DFT results

Q: What does r2SCAN give for ZnCd3Hg2O6 (Cm) (remark: doubtful: the cell and its end members may not have kept one structure)?
A: The ΔH_mix relative to Cd2HgO3 (R-3m) and Zn2HgO3 (R-3m) is 20.25 meV per atom.